Computed values

crystal	symmetry	system	theory	substitution energy E_sub [eV]
TaMnCoGa	F-43m	Ni substituting for Co, 1 in 8	DFT (PBEsol)	0.44